First-principles data

1. a-In2O3, reaction In-O + HBr → In-Br + H-O of one molecule with one In-O bond, attack at the In of one InO6 unit, on a typical 2.23 Å bond whose leaving O is shared by 4 In at 101°, 103° and 114° to it: PBE0-D3(BJ) on r2SCAN+rVV10 geometries (remark: a learned potential made the glass; the molecule falls apart with no barrier; the attacked bond doesn't fully break; the gap nearly closes, so one determinant may be unreliable) calculated gap of the cell at Γ (in the product) 2.06 eV